FeB in P6̄m2, #187, ε = +1.5% along [11̄00], all other strain components zero by WC -> average DOS within approximately ±0.2 eV of the Fermi level 0.461 states/eV per atom, avg. Fermi velocity v_F 3.520 10⁵ m/s
CoPt₇Si₂ in I4/mmm, #139 by DFT-PBEsol -> E_form -0.45 eV per atom